DFT results

- C17H14BFN2O2 (space group P21, #4): r²SCAN+rVV10 C 2p electron count per atom (filled states) 2.8, carbon 2p band centre (filled states only, valence band top at zero) -4.96 eV, H 1s electron count per atom (filled states) 0.7, hydrogen 1s band centre (filled states only, valence band top at zero) -6.72 eV, B 2p electron count per atom (filled states) 1.2, boron 2p band centre (filled states only, valence band top at zero) -6.39 eV
- PbCo3(P2O7)2 (space group P21/c, #14): r²SCAN+U Pb 6s electron count per atom (filled states) 2.0, lead 6s band centre (filled states only, valence band top at zero) -5.52 eV, Pb 6p electron count per atom (filled states) 0.8, lead 6p band centre (filled states only, valence band top at zero) -4.21 eV, Co 3d electron count per atom (filled states) 7.2, cobalt 3d band centre (filled states only, valence band top at zero) -2.32 eV
- Tl2Pt(CN)4 (space group P21/c, #14): r²SCAN Tl 6s electron count per atom (filled states) 1.9, thallium 6s band centre (filled states only, valence band top at zero) -2.57 eV, Tl 6p electron count per atom (filled states) 0.6, thallium 6p band centre (filled states only, valence band top at zero) -3.08 eV, Pt 5d electron count per atom (filled states) 8.5, platinum 5d band centre (filled states only, valence band top at zero) -2.93 eV
- Zr5Ru19P12 (space group P-62m, #189): r²SCAN Zr 4d electron count per atom (filled states) 2.9, occupied Zr 4d band center relative to the Fermi level -2.49 eV, Ru 4d electron count per atom (filled states) 7.3, occupied Ru 4d band center relative to the Fermi level -2.83 eV, P 3p electron count per atom (filled states) 3.4, occupied P 3p band center relative to the Fermi level -5.36 eV
- ZrCoGe (space group P4/nmm): r²SCAN Zr 4d electron count per atom (filled states) 3.1, occupied Zr 4d band center relative to the Fermi level -2.18 eV, Co 3d electron count per atom (filled states) 7.9, occupied Co 3d band center relative to the Fermi level -1.78 eV, Ge 4s electron count per atom (filled states) 1.3, occupied Ge 4s band center relative to the Fermi level -9.32 eV
- RhSb (space group P63/mmc): r²SCAN Rh 4d electron count per atom (filled states) 8.5, occupied Rh 4d band center relative to the Fermi level -2.86 eV, Sb 5s electron count per atom (filled states) 1.6, occupied Sb 5s band center relative to the Fermi level -10.17 eV, Sb 5p electron count per atom (filled states) 3.2, occupied Sb 5p band center relative to the Fermi level -4.07 eV
- FrH5I2O6F4 (space group P21/c): r²SCAN H 1s electron count per atom (filled states) 0.4, hydrogen 1s band centre (filled states only, valence band top at zero) -7.27 eV, I 5p electron count per atom (filled states) 2.1, iodine 5p band centre (filled states only, valence band top at zero) -4.88 eV, O 2p electron count per atom (filled states) 4.9, oxygen 2p band centre (filled states only, valence band top at zero) -2.65 eV
- CuAgGa (space group P4/nmm, #129): r²SCAN Cu 3d electron count per atom (filled states) 9.7, occupied Cu 3d band center relative to the Fermi level -3.60 eV, Ag 4d electron count per atom (filled states) 9.8, occupied Ag 4d band center relative to the Fermi level -5.20 eV, Ga 4s electron count per atom (filled states) 1.3, occupied Ga 4s band center relative to the Fermi level -6.88 eV
- Au3Zn2 (space group Fdd2, #43): r²SCAN Au 5d electron count per atom (filled states) 9.8, occupied Au 5d band center relative to the Fermi level -4.86 eV, Zn 3d electron count per atom (filled states) 10, occupied Zn 3d band center relative to the Fermi level -7.70 eV
- Cs6Po2Se (space group Immm): r²SCAN+rVV10 Cs 5p electron count per atom (filled states) 6.0, cesium 5p band centre (filled states only, valence band top at zero) -8.66 eV, Po 6p electron count per atom (filled states) 5.3, polonium 6p band centre (filled states only, valence band top at zero) -0.27 eV, Se 4p electron count per atom (filled states) 5.4, selenium 4p band centre (filled states only, valence band top at zero) -0.42 eV
- CsInP2O7 (space group P21/c, #14): r²SCAN P 3p electron count per atom (filled states) 1.1, phosphorus 3p band centre (filled states only, valence band top at zero) -5.03 eV, O 2p electron count per atom (filled states) 5.0, oxygen 2p band centre (filled states only, valence band top at zero) -2.60 eV
- Sc6PtAs2S3 (space group C2/m, #12): r²SCAN Sc 3d electron count per atom (filled states) 1.9, occupied Sc 3d band center relative to the Fermi level -3.13 eV, Pt 5d electron count per atom (filled states) 9.0, occupied Pt 5d band center relative to the Fermi level -3.72 eV, As 4s electron count per atom (filled states) 1.6, occupied As 4s band center relative to the Fermi level -11.46 eV
- Y2Rh2Sb (space group Immm, #71): r²SCAN Sb 5p electron count per atom (filled states) 3.6, occupied Sb 5p band center relative to the Fermi level -3.73 eV
- C6H4Ag2N2O5 (space group P21/c, #14): r²SCAN+rVV10 Ag 4d electron count per atom (filled states) 9.9, silver 4d band centre (filled states only, valence band top at zero) -2.04 eV, C 2p electron count per atom (filled states) 2.1, carbon 2p band centre (filled states only, valence band top at zero) -6.43 eV, O 2p electron count per atom (filled states) 4.8, oxygen 2p band centre (filled states only, valence band top at zero) -4.33 eV
- SrAgAu2Ga (space group I-4m2, #119): r²SCAN Ga 4p electron count per atom (filled states) 2.4, occupied Ga 4p band center relative to the Fermi level -3.04 eV
- WPt2 (space group I4/mmm): r²SCAN W 5d electron count per atom (filled states) 4.9, occupied W 5d band center relative to the Fermi level -3.55 eV, Pt 5d electron count per atom (filled states) 8.9, occupied Pt 5d band center relative to the Fermi level -4.14 eV
- NbB (space group Pnma, #62): r²SCAN Nb 4d electron count per atom (filled states) 4.1, occupied Nb 4d band center relative to the Fermi level -3.03 eV, B 2p electron count per atom (filled states) 2.5, occupied B 2p band center relative to the Fermi level -4.25 eV
- Pr4O4(PO4)Cl (space group Pmn21, #31): r²SCAN Pr 5d electron count per atom (filled states) 1.2, praseodymium 5d band centre (filled states only, valence band top at zero) -1.89 eV, P 3p electron count per atom (filled states) 1.1, phosphorus 3p band centre (filled states only, valence band top at zero) -5.18 eV, O 2p electron count per atom (filled states) 4.9, oxygen 2p band centre (filled states only, valence band top at zero) -1.81 eV
- AlB2-type CaSi2: r²SCAN Si 3p electron count per atom (filled states) 3.3, occupied Si 3p band center relative to the Fermi level -4.12 eV
- Ni(C2H8N2)(C2O4) (space group C2/m, #12): r²SCAN+rVV10 C 2p electron count per atom (filled states) 2.2, carbon 2p band centre (filled states only, valence band top at zero) -6.10 eV, O 2p electron count per atom (filled states) 4.6, oxygen 2p band centre (filled states only, valence band top at zero) -4.78 eV
- La4AsS2 (space group Cmcm, #63): r²SCAN+rVV10 La 5d electron count per atom (filled states) 2.2, occupied La 5d band center relative to the Fermi level -2.43 eV, La 4f electron count per atom (filled states) 0.2, occupied La 4f band center relative to the Fermi level -2.21 eV, As 4s electron count per atom (filled states) 1.5, occupied As 4s band center relative to the Fermi level -10.67 eV
- YIr2GeSi (space group P4/nmm, #129): r²SCAN Ge 4p electron count per atom (filled states) 2.8, occupied Ge 4p band center relative to the Fermi level -4.22 eV, Si 3p electron count per atom (filled states) 2.8, occupied Si 3p band center relative to the Fermi level -4.43 eV
- Ag5Zn4 (space group I4/mmm, #139): r²SCAN Ag 4d electron count per atom (filled states) 9.9, occupied Ag 4d band center relative to the Fermi level -5.18 eV, Zn 3d electron count per atom (filled states) 10, occupied Zn 3d band center relative to the Fermi level -7.79 eV
- Bi2MnScO6 (space group C2/c, #15): r²SCAN+U Bi 6s electron count per atom (filled states) 1.7, bismuth 6s band centre (filled states only, valence band top at zero) -8.59 eV, Bi 6p electron count per atom (filled states) 1.4, bismuth 6p band centre (filled states only, valence band top at zero) -3.82 eV, Mn 3d electron count per atom (filled states) 4.9, manganese 3d band centre (filled states only, valence band top at zero) -3.48 eV